First-principles data

At the r2SCAN+rVV10 level, a free-standing Hf₀.₅Zr₀.₅O₂ slab (parent phase: tetragonal P42/nmc, orientation: (112), cation layers: 8) (Miller indices referred to a 3.6 × 3.6 × 5.2 Å cell, alternating Hf and Zr planes, 5 H₂O adsorbed per 37 Å² cell on each surface) (remark: not checked against measurements; it may have no barrier to the lower form; some molecules are loosely bound and turn easily; sensitive to the arrangement of H; only metastable; the k-mesh can miss a band edge) shows an ionisation energy (face with the higher vacuum level) of 6.42 eV, an ionisation energy (face with the lower vacuum level) of 5.97 eV, an electron affinity (face with the higher vacuum level) of 1.58 eV and an electron affinity (face with the lower vacuum level) of 1.13 eV.
At the HSE06 on r2SCAN+rVV10 geometries level, Pca2₁ HfO₂ with an uncompensated oxygen-vacancy concentration of 1.56% of the O sublattice (Hf₃₂O₆₃ cell, energetically most favorable orientation of this phase when held to the polar phase's (001) plane at 0% equibiaxial strain) (remark: not checked against measurements) shows a calculated band gap (counting any defect levels) of 2.75 eV.
At the PBEsol on HSE06 geometries level, a zirconium atom occupying an aluminum lattice site in wurtzite AlN (charge 0, spin 1/2, about Cs symmetry, nucleus: Zr with 5 N at 2.06 to 2.74 Å, part of the defect and with the most spin) (remark: hardly checked against measurements for such a metal; the orbital term is left out, and may be large; the isotropic part lacks core polarization) shows an axial ⁹¹Zr hyperfine coupling b (A∥ = a + 2b) of 17.5 MHz.
At the r2SCAN meta-GGA level, an O atom (bonded to 1 In, 1 Ga and 1 Zn; to 1 In, 1 Ga and 2 Zn without the defect; 2.56 Å from the defect) at an O vacancy with one H 2.5 Å away (charge -1; as H on metal; the missing O was bonded to 2 In, 1 Ga and 1 Zn; the metals nearest to the vacant site are In at 1.8 Å, In at 1.9 Å, Ga at 2.3 Å, Zn at 2.5 Å and Zn at 3.7 Å) in amorphous multicomponent oxide with In, Ga and Zn cations in a mole ratio of 1:3:2 (remark: not checked against measurements; a learned potential made the glass; metals trap two of the electrons, and in HSE06 such forms are almost never as stable as charge +1; without the cell's charged background, about 0.2 eV higher per unit of positive charge; with the core hole its sign may differ) shows an initial-state O 1s binding-energy shift (relative to its element's mean in the defect-free film) of -0.30 eV and an initial-state O 1s binding-energy shift (relative to the same atom without the defect) of 0.23 eV.
At the r2SCAN with a full core hole level, a hydroxyl's O at interstitial H (charge +1) in amorphous Ga-Zn-O with Ga:Zn = 1:5 (remark: such values missed their lab check; a learned potential made the glass; some sites include a lasting rearrangement of the glass) shows a centroid of the O K-edge absorption (over 528 to 548 eV, with 1 eV broadening, calibrated to ZnO's measured peak, mean over 28 sites) of 539.48 eV, a centroid of the O K-edge absorption (over 528 to 548 eV, with 1 eV broadening, calibrated to ZnO's measured peak, lowest of 28 sites) of 539.10 eV, a centroid of the O K-edge absorption (over 528 to 548 eV, with 1 eV broadening, calibrated to ZnO's measured peak, highest of 28 sites) of 540.04 eV, a scatter (1σ) of the centroid of the O K-edge absorption (over 28 sites) of 0.23 eV, a centroid of the O K-edge absorption (over 528 to 548 eV, with 1 eV broadening, calibrated to ZnO's measured peak, mean over the 5 sites where it's bonded to 1 Ga and 2 Zn) of 539.34 eV and a centroid of the O K-edge absorption (over 528 to 548 eV, with 1 eV broadening, calibrated to ZnO's measured peak, mean over the 19 sites where it's bonded to 3 Zn) of 539.51 eV.
According to r2SCAN meta-GGA, a Ga atom (bonded to 4 O; 3.22 Å from the defect) at an O vacancy holding one H (charge +1; as H on metal; the missing O was bonded to 1 In, 1 Ga and 2 Zn; nearest metals Ga at 1.8 Å, Zn at 2.2 Å, In at 2.5 Å, Zn at 2.9 Å and Ga at 3.2 Å) in amorphous multicomponent oxide with In, Ga and Zn cations in a mole ratio of 1:1:2 (remark: not checked against measurements; a learned potential made the glass; without the cell's charged background, about 0.2 eV higher per unit of positive charge; with the core hole its sign may differ) has an initial-state Ga 1s binding-energy shift (relative to its element's mean in the defect-free film) of 0.11 eV and an initial-state Ga 1s binding-energy shift (relative to the same atom without the defect) of -0.13 eV.
According to DFT (PBEsol), randomly distributed F_Si substitutional defects in SiTi (Pnma, no. 62) (defect-to-lattice-site ratio 6.2:100, corresponding to 12% of the silicon positions) (remark: many defects may have changed form on relaxing) has a density of states at the Fermi level of 0.48 states/(eV atom).
At the PBE0-D3(BJ)//ωB97X-D3(BJ) level, SnCl₂(g) + CH₃CH(CH₃)OH(g) → Sn(CH₃CH(CH₃)O)Cl(g) + HCl(g) shows a reaction enthalpy at 298 K of 52.6 kJ/mol.
At the ωB97M-V/SMD//B3LYP-D4 level, aqueous silicon–hydrogen bond oxidation in the Si(SiH₃)₂(OH)–H cluster model of Si with H₂O₂ as the oxidizer (3 extra explicit H2O, [etchant] = 1 M, multistep oxidation pathway) (remark: this method missed its lab check) shows an electronic energy of the first transition state relative to the separated reactants (Si-O forms and H transfer) of 18.0 kJ/mol, an electronic energy of the intermediate relative to the separated reactants (adduct) of 17.1 kJ/mol and an electronic energy of the second transition state relative to the separated reactants (H-O forms, Si-H breaks, O-O breaks and H transfer) of 68.4 kJ/mol.
According to RPBE//r2SCAN+rVV10, the etch step (*Si)SiCl3 → *SiCl + SiCl2(g) (SiCl2 leaving; once the site has reacted with 2 HCl) on Si(110), with one H on each top Si atom (1.25 nm² cell) (remark: not checked against measurements; may include the relief of strain in an etched pit; other bonds change too) has a reaction energy (to the adsorbed products, before desorption) of -1.30 eV.
According to r2SCAN on r2SCAN+rVV10 geometries, the reaction Si-O + CH3OH → Si-OCH3 + H-O of one molecule with one Si-O bond in La₂Si₂O₇ in the amorphous state (for the bond that gave the lowest TS in the search) (remark: barely checked against measurements; a learned potential made the glass; probably about 0.2 eV too low, to judge by coupled cluster on molecules; the search is unsure in glasses with a metal; the molecule may have easier ways to react; includes the molecule's move from another atom, where it may react more easily) has an activation barrier (from the molecule's lowest state beside the bond) of 1.03 eV.
According to HSE06 on r2SCAN+rVV10 geometries, antipolar orthorhombic (Pbca) ZrO2 with La on 6.25% of the cation sites and Mo on 3.12% of the cation sites (stress-free, one quasi-random Zr29La2MoO64 cell) (remark: not checked against measurements) has a calculated band gap (counting any defect levels) of 3.24 eV.
At the HSE06 ΔSCF on r2SCAN+rVV10 geometries level, an O atom (bonded to H and O, and to Hf of the surface; donating an H bond to F; one of 2 alike) of intact adsorbed H2O2 on amorphous HfO₂ with a surface fluorine density of 6.7 nm⁻² (coverage = 0.84/nm2) (remark: not checked against measurements; one small patch, and a learned potential made the glass; the surface is metastable, as it has a lower form; a bond of the surface opens; less sure, as electrons probably drifted into a level that the hole pulls down) shows a core-level O 1s binding-energy shift (relative to O bonded to H and O in gaseous H2O2) of 0.03 eV.
At the HSE06 on r2SCAN geometries level, nitrogen on the germanium site at the undissociated screw dislocation in Ge (Fd3̄m, no. 227) (Burgers vector 1/2⟨110⟩, line along ⟨110⟩, core structure: glide set, reconstructed with a double period, one defect per 16.1 Å of line) (remark: the same calculation in r2SCAN missed its lab check in Si; an electronic state is unsure) shows a binding energy to the dislocation (positive if they attract, Fermi level 0.17 eV above the valence band) of 1.30 eV and a binding energy to the dislocation (positive if they attract, Fermi level 0.42 eV above the valence band) of 1.67 eV.
At the r2SCAN+rVV10//rev-vdW-DF2 level, the reaction Si3H8* → SiH3SiH2SiH2* + H* on Si-terminated tetragonal WSi2(112) precovered with 14.5 Si per nm² (1.24 nm² cell) (remark: the same calculation in rev-vdW-DF2 missed its lab check on clean surfaces' barriers; the surface itself rearranges; an adsorbed state may be short-lived; the barrier may be far too high, as the path may not begin at the reactant's lowest pose; the search may have missed a lower arrangement of the layer) shows a reverse activation barrier from the separately adsorbed products of 2.03 eV.
According to r2SCAN+rVV10, Cl adsorbed on clean Ta(110), coverage 4.3 nm⁻² (surface unit cell of 0.92 nm²) (remark: this method missed its lab check on level shifts) has a work function of 4.32 eV and a change in work function from the unmodified surface of -0.62 eV.
According to r2SCAN meta-GGA, a Ga atom (neighbours O at 1.85, 1.86, 1.89, 1.91 and 2.05 Å; nearest metal Ga at 2.79 Å; 2.59 Å from the defect) at interstitial H (charge +1; as a hydroxyl; nearest metals Ga at 2.3 Å, Ga at 2.6 Å, Ga at 2.8 Å, Ga at 2.8 Å and Ga at 2.8 Å) in amorphous In-Ga oxide (In:Ga = 1:5) (remark: not checked against measurements; a learned potential made the glass; without the cell's charged background, about 0.2 eV higher per unit of positive charge; with the core hole its sign may differ) has an initial-state Ga 1s binding-energy shift (relative to its element's mean in the defect-free film) of 0.27 eV and an initial-state Ga 1s binding-energy shift (relative to the same atom without the defect) of 0.44 eV.
According to detailed balance with unit sticking on optB88-vdW//rev-vdW-DF2, AlH2(dmap) adsorbed on Al-terminated Ni2Al3(10-11) (dmap: 1-dimethylamino-2-propoxide) (remark: the same calculation in rev-vdW-DF2 missed its lab check on binding energies) has a log10 of the desorption rate constant in s⁻¹ (200 °C) of -7.1, a log10 of the desorption rate constant in s⁻¹ (300 °C) of -2.6 and a log10 of the desorption rate constant in s⁻¹ (400 °C) of 0.6.
According to r2SCAN+rVV10, the reaction In-O + NH3 → In-NH2 + H-O of one molecule with one In-O bond in amorphous In2O3 (at one 2.15 Å bond picked for a low product, with the attacked In bonded to 6 O, and the leaving O to 4 In at angles of 95°, 103° and 124° to the bond, with the molecule beside it, before it reacts) (remark: a learned potential made the glass) has a distance from the attacked In to the leaving O of 2.27 Å, a distance from the attacked In to the molecule's N of 2.17 Å, a distance from the molecule's N to the transferred H of 1.03 Å and a distance from the leaving O to the transferred H of 2.51 Å.
According to rev-vdW-DF2, an ordered monolayer of the thiol C11H25NS (R-SH → RS* + ½ H2, R = 11-aminoundecyl) on clean Ir(111) (coverage 3.93 molecules nm⁻², 1 per surface cell) (remark: not checked against measurements) has a work function of the uncoated surface of 5.78 eV.
According to LAK on r2SCAN geometries, an O atom (bonded to 3 In; 2.83 Å from the defect) at an O vacancy (charge 0; the missing O was bonded to 2 In and 1 Ga; nearest metals In at 1.4 Å, Ga at 1.8 Å, In at 2.9 Å, In at 3.3 Å and Zn at 3.5 Å) in amorphous multicomponent oxide with In, Ga and Zn cations in a mole ratio of 3:1:1 (remark: such values missed their lab check; a learned potential made the glass; includes a lasting rearrangement of the glass) has a quadrupole coupling C_Q of ¹⁷O of 3.05 MHz.
According to r2SCAN meta-GGA, an O vacancy with one H 2.7 Å away (charge 0; as H on metal; the missing O was bonded to 1 In and 3 Zn; the metals nearest to the vacant site are Zn at 1.8 Å, Zn at 1.9 Å, Zn at 1.9 Å, In at 2.6 Å and In at 2.9 Å) in amorphous In-Zn-O with In:Zn = 1:2 (remark: not checked against measurements; a learned potential made the glass; it may ionize in a larger cell; this form is never the stable one in HSE06) has a standard deviation of the whole ESR pattern from In, Ga and H hyperfine splittings of 19.4 mT, a standard deviation of the whole ESR pattern from In, Ga and H hyperfine splittings (without the nucleus that adds most) of 15.5 mT and a participation ratio of the spin (as a share of a cell of about 160 atoms) of 0.077.
According to rev-vdW-DF2//r2SCAN+rVV10, the reaction Ga(CH3)3(g) → Ga(CH3)2* + CH3* (dissociative adsorption; Ga(CH3)2 goes to the Sb atom and CH3 to the Al atom) at two bonded surface atoms (bare Al and bare Sb) on clean AlSb (110) (surface cell area 1.61 nm²) (remark: not checked against measurements) has a reaction energy (from the separated reactants to the product) of -1.36 eV.
According to r2SCAN ΔSCF, an O atom (of a hydroxyl; neighbours Zn at 2.07 Å (which has 4 O), In at 2.14 Å (5 O); H at 0.994 Å; 0.99 Å from the defect) at interstitial H (charge -1; as a hydroxyl; nearest metals Zn at 2.5 Å, In at 2.6 Å, In at 2.9 Å, In at 2.9 Å and In at 3.0 Å) in amorphous In-Zn-O with In:Zn = 5:1 (remark: a learned potential made the glass; it may ionize in a larger cell; metals trap two of the electrons, and in HSE06 such forms are almost never as stable as charge +1; without the cell's charged background, about 0.2 eV higher per unit of positive charge) has a core-level O 1s binding-energy shift (relative to its element's mean in the defect-free film) of 0.88 eV.